{"compound": "Ca and Nb co-doped wurtzite GaN (8.33% and 4.17% of cation sites, respectively)", "system": "zero stress, one Ga₄₂Ca₄Nb₂N₄₈ special quasirandom structure (SQS)", "method": "r2SCAN+rVV10", "effective coordination number of N": 3.8, "mean bond length of N [Å]": 1.958}
{"compound": "layered hexagonal AlN alloyed with Mg and Hf (16.7% and 16.7% of the cation sublattice, respectively), flat layers imposed", "system": "Al₃₂Mg₈Hf₈N₄₈ SQS supercell, one configuration, coherent with wurtzite (0001) at +3% biaxial strain", "method": "r2SCAN+rVV10", "effective coordination number of N": 4.2, "mean bond length of N [Å]": 1.962}
{"compound": "layered hexagonal AlN alloyed with In and Gd (16.7% and 16.7% of the cation sublattice, respectively), flat layers imposed", "system": "zero stress, one Al₃₂In₈Gd₈N₄₈ special quasirandom structure (SQS)", "method": "r2SCAN+rVV10", "effective coordination number of N": 3.8, "mean bond length of N [Å]": 2.008}
{"compound": "B3-type AlN with cation-site occupancies of 4.17% Be and 4.17% Zr", "system": "zero stress, one Al₄₄Be₂Zr₂N₄₈ special quasirandom structure (SQS)", "method": "r2SCAN+rVV10", "effective coordination number of N": 4.0, "mean bond length of N [Å]": 1.895}
{"compound": "zinc blende Al0.67Sc0.33N with Ti on 8.33% of the cation sites and C on 8.33% of the anion sites", "system": "stress-free, one quasi-random Al28Sc16Ti4C4N44 cell", "method": "r2SCAN+rVV10", "effective coordination number of N": 3.8, "mean bond length of N [Å]": 1.960, "effective coordination number of C": 3.9, "mean bond length of C [Å]": 2.002}